formula  symmetry  case  theory  remark  E_step per period (μ halfway between the pure-element limits) [meV]  step formation energy β per unit length (chemical potentials halfway between the elemental limits) [meV/Å]  step energy per repeat unit under Ni-rich conditions (Δμ_Ni = 0 relative to elemental Ni) [meV]  step energy per repeat unit under Al-rich conditions (Δμ_Al = 0 relative to elemental Al) [meV]
NiAl (nickel monoaluminide)  Pm-3m, #221  [1-10]-oriented step edge on the (110) face, unreconstructed, one layer high, from the vicinal (4 4 -1) surface with terraces 11.4 Å wide, lowest-energy edge termination in PBEsol at midway chemical potentials, whose least coordinated atom is Al with 7 neighbours, with 0.5 more Al atoms per period than the crystal and its terraces would have  r2SCAN+rVV10 on rescaled PBEsol geometries  this method missed its lab check  486  120.4  831  142